DFT results

isolated neutral Sn–Os atom pair, lowest electronic state found, head-on collision, vs. center-of-mass energy by scalar-relativistic Hartree-Fock (remark: not checked against measurements) => minimum internuclear distance at a collision energy of 300 eV 0.999 Å, minimum internuclear distance at a collision energy of 1000 eV 0.749 Å, minimum internuclear distance at a collision energy of 3000 eV 0.552 Å
amorphous oxide of In and Zn in the atomic ratio 5:1, O atom (bonded to 5 In; to 4 In without the defect; 3.05 Å from the defect) at an O vacancy (charge +2; the missing O was bonded to 3 In and 1 Zn; nearest metals Zn at 2.5 Å, In at 2.6 Å, In at 2.7 Å, In at 2.7 Å and In at 3.0 Å) by r²SCAN (remark: such values missed their lab check; a learned potential made the glass) => NQCC C_Q for ¹⁷O 2.29 MHz, EFG tensor asymmetry 0.75
gaseous NHMe⁺, singlet, rearranged, cation of: methylaminyl radical by ωB97X-D3(BJ) => E_ZPE 1.484 eV, lowest normal-mode frequency (harmonic) 948 1/cm, highest harmonic vibrational frequency 3597 1/cm
amorphous In-Ga-Zn oxide (In:Ga:Zn = 2:1:3), O atom (neighbours Ga at 1.84 Å (which has 4 O), Zn at 1.95 Å (4 O), In at 2.19 Å (6 O); 3.5 Å from the defect) at an O vacancy holding one H (charge -1; as H on metal; the missing O was bonded to 1 In, 1 Ga and 2 Zn; nearest metals In at 1.9 Å, Ga at 1.9 Å, Zn at 2.4 Å, Zn at 2.4 Å and Zn at 3.4 Å) by LAK on r2SCAN geometries (remark: such values missed their lab check; a learned potential made the glass; it may ionize in a larger cell; metals trap two of the electrons, and in HSE06 such forms are almost never as stable as charge +1) => NQCC C_Q for ¹⁷O 3.80 MHz, EFG tensor asymmetry 0.64
aqueous complexation reaction [CuF(H2O)5]⁺ + F⁻ = [CuF2(H2O)4]⁰ + H2O by PBE0-D3(BJ)/SMD//B3LYP-D4 with 12 explicit outer waters (remark: the same calculation in ωB97M-V/SMD missed its lab check; the method's mean absolute error on like measurements is 2.2 log units; a structure keeps a stray imaginary mode) => log10 of the stability constant at 25 °C -1.4
TS2 structure for aqueous-phase Sc–N scission of Sc(OH)2(H2O)-NHSc(OH)2(H2O) (a molecular model of ScN) by the HF2⁻ anion, 3 further explicit waters, etchant at 1 mol/L, a path on which the metal first binds the new group; at this point: Sc-F forms by B3LYP-D4/C-PCM => length of the Sc–N bond to the leaving group 2.159 Å, magnitude of the imaginary vibrational frequency 106 1/cm, Sc-F distance (forming bond) 3.015 Å, attack angle relative to the bond to the leaving group 140 deg
gaseous Zr(OtBu)3, name: tris(tert-butoxo)zirconium by ωB97M-V without VV10//ωB97X-D3(BJ) => dipole moment 0.08 D
antipolar orthorhombic (Pbca) HfO2 with N on 6.25% of the anion sites and compensating vacancies on 3.12% of the O sites, stress-free, Hf32O58N4 cell by HSE06 on r2SCAN+rVV10 geometries (remark: not checked against measurements) => calculated E_gap (counting any defect levels) 4.27 eV
gas-phase dissociation Si(OMe)(OEt) → Si(OEt) + OCH3 by ωB97M-V//ωB97X-D3(BJ) (remark: not checked against measurements) => D_0 4.78 eV
anatase TiO2:Sr (1 Sr replacing Ti, 1 O vacancy, 12-formula-unit cell), minimum-energy configuration among those examined, symmetry P1, at zero applied stress by r2SCAN+rVV10 (remark: not checked against measurements; the anatase cell is partly reconstructed) => average bond length at the Ti sites 1.920 Å, smallest nearest-neighbor distance around Ti 1.743 Å, ECoN(Ti) 5.3, Δr_max(Ti) from the ideal site 0.90 Å, average bond length at the Sr sites 2.478 Å, smallest nearest-neighbor distance around Sr 2.290 Å
an isolated pair of neutral F and Mn atoms, lowest electronic state found, spin-unrestricted by scalar-relativistic r2SCAN (remark: spin-contaminated, so the true ground state's may differ) => net unpaired electron count at an internuclear distance of 0.15 Å 2
2H-WSe2 (P63/mmc), P on W's site by r2SCAN+rVV10 with HSE06 band edges (remark: a less sure level; this method missed its lab check) => (0/−) CTL above the VBM 0.54 eV, (0/−) CTL below the CBM 0.97 eV